First-principles data

NbV7Pd [Imm2] by MACE-MPA-0 (machine-learned potential) → formation energy -0.05 eV per atom
Ba3HfZr2P6 [C2/m] by r²SCAN → formation energy -1.35 eV per atom
IrRh2Al3 [P4/mmm] by r²SCAN → formation energy -1.13 eV per atom
Hf2Zr3TiFeSe2 [Cm] by AM05 (remark: doubtful: it includes the strain energy of another functional's geometry) → formation energy -0.67 eV per atom